Calculated properties

r2SCAN meta-GGA gives Pr$_3$WO$_6$Cl$_3$ in No. 176 an ε(0) of 16.
r²SCAN and r²SCAN+rVV10 gives ordered Mg$_{0.5}$Zn$_{0.5}$Se in No. 115 an ε(0) of 8.
r2SCAN meta-GGA predicts that Li$_2$WO$_4$-I has an ε(0) of 5. Experiment gives Li2WO4 (R-3) a static permittivity of 5.5 (ceramic, at microwave frequency, sintered at 640 C).
r²SCAN+U and HSE06 predicts that BaFe$_2$(P$_2$O$_7$)$_2$ in No. 15 has an ε(0) of 11.
r²SCAN+U and HSE06 gives monoclinic double perovskite Lu$_2$NiMnO$_6$ an ε(0) of 16.
r²SCAN and HSE06 predicts that CuWO$_4$ in No. 2 has an ε(0) of 10.
r2SCAN meta-GGA predicts that Sc$_3$BO$_6$ in No. 36 has an ε(0) of 16.
r2SCAN meta-GGA gives MgTa$_2$O$_6$ in No. 31 an ε(0) of 73. Experimentally, MgTa2O6 (P42/mnm) has a static permittivity of 30.3 (ceramic, microwave frequency).
r2SCAN meta-GGA predicts that Rb$_2$Zr$_3$OF$_{12}$ in No. 166 has an ε(0) of 10.
r2SCAN meta-GGA gives AgMgInF$_6$ in No. 102 an ε(0) of 6.
r²SCAN+U and HSE06 predicts that Dy$_2$Mo$_2$O$_7$ in No. 88 has an ε(0) of 32.
r2SCAN meta-GGA gives ScVO$_2$(SeO$_3$)$_2$ in No. 14 an ε(0) of 9.
r2SCAN meta-GGA predicts that SrCu$_2$O$_2$ in No. 141 has an ε(0) of 14.
r²SCAN and HSE06 predicts that AgHf$_2$TeO$_8$ in No. 65 has an ε(0) of 17.
r²SCAN and r²SCAN+rVV10 predicts that Sr$_3$AlSb$_3$ in No. 64 has an ε(0) of 16.
r2SCAN meta-GGA gives ordered Mg$_{0.25}$Zn$_{0.75}$Se in No. 215 an ε(0) of 9.
r²SCAN and r²SCAN+rVV10 predicts that BaSb in No. 187 has an ε(0) of 14.
r2SCAN meta-GGA gives ZnBeSe$_2$ in No. 26 an ε(0) of 8.
r²SCAN and r²SCAN+rVV10 predicts that SnO in Pca21 has an ε(0) of 12. Experiment gives SnO (tP4, P4/nmm) a static permittivity of 9.72.
r²SCAN and PBEsol+U gives CrTiVSe$_4$ in No. 8 an ε(0) of 17.
r2SCAN meta-GGA gives cubic perovskite RbCaH$_3$ an ε(0) of 10.
r²SCAN+rVV10 and HSE06 predicts that Ba2BiFeS5 in Pnma has an ε(0) of 14.
r2SCAN meta-GGA predicts that ZnBe$_3$Te$_4$ in No. 215 has an ε(0) of 9.
r2SCAN meta-GGA predicts that TiMnRuSb in No. 216 has an ε(0) of 57.
r2SCAN meta-GGA gives SrAl$_4$Sb$_2$O$_{12}$ in No. 87 an ε(0) of 13.
r2SCAN meta-GGA predicts that wadeite-type K$_2$TiSi$_3$O$_9$ has an ε(0) of 10.
r2SCAN meta-GGA predicts that KTbP$_4$O$_{12}$ in No. 4 has an ε(0) of 7.
r²SCAN and PBEsol+U gives Ag2Cu2O3 in I41/amd an ε(0) of 11.
r2SCAN meta-GGA predicts that Ag2TeS3 in Cc has an ε(0) of 12.
r2SCAN meta-GGA predicts that orthorhombic Y$_2$TiO$_5$ has an ε(0) of 15.
r2SCAN meta-GGA predicts that LaAsO$_3$ in No. 11 has an ε(0) of 23.
r²SCAN+U and PBEsol+U predicts that Sr6CoRu2O12 in C2/m has an ε(0) of 21.